Computed values

According to r2SCAN, monoclinic ordered Hf0.25Zr0.75Ge0.5Si1.5 in C2 (remark: doubtful: it includes the strain energy of another functional's geometry) has a ΔHf of -0.5 eV atom⁻¹. Experimentally, GeF2 (P212121) has a formation enthalpy of -157.3 kcal/mol (single crystal, 298 K, fluorine bomb calorimetry). At the PET-MAD-S 1.6 (machine-learned potential) level, tetragonal GeF2 in P41212 shows a ΔHf of -2.2 eV atom⁻¹. According to MACE-MPA-0 (machine-learned potential), MgCdZnO3 in C2/m has a ΔHf of -1.7 eV atom⁻¹. According to PBEsol, SrCaIr2O6 in Amm2 (remark: doubtful: it includes the strain energy of another functional's geometry) has a ΔHf of -1.8 eV atom⁻¹. According to r²SCAN+rVV10, orthorhombic Ir2CoSi6 in Immm has a ΔHf of -0.5 eV atom⁻¹. According to PBE, monoclinic ordered Sc0.375In0.375Al0.125Ga0.125N in Cm has a ΔHf of -0.9 eV atom⁻¹. At the revPBE+D3(BJ) level, GaCsS2-mC16 (remark: doubtful: it includes the strain energy of another functional's geometry) shows a ΔHf of -1.2 eV atom⁻¹. According to SCAN, monoclinic ordered In0.8Ga0.2Sb0.4As0.6 in Cm (remark: doubtful: it includes the strain energy of another functional's geometry) has a ΔHf of -0.2 eV atom⁻¹.